First-principles data

Q: What does r2SCAN+rVV10 give for the added Zr atom (originally bonded to 6 F) carrying 1 NH2 (the surface has 1 F fewer) on β-phase ZrF$_4$(100) with a single added ZrF$_4$ unit (1.54 nm² slab cell)?
A: The Bader net atomic charge (NAC) of Zr is 2.80 e, the Q$_{Bader}$(ligands, total) is -0.55 e, the outward movement of the Zr atom is 0.03 Å, the d$_{min}$(Zr–surface) is 2.09 Å and the number of remaining Zr–surface bonds is 3.